Computed values

Crystal; Case; Method; Remark; Vacancy-mediated migration barrier of substitutional Mg on Cu sites along [-101], as an Mg–vacancy pair [eV]; Vacancy-mediated migration barrier of substitutional Mg on Cu sites along [1-21], as an Mg–vacancy pair [eV]
Mg diffusion along the Si-terminated 3C-SiC(111)/Cu(111) coincidence interface; matched at 13:9 surface cells, rotated by 13.9°, SiC strained by -1.4% and -1.4%; r2SCAN; "this method missed its lab check; an idealized interface"; 0.94; 0.94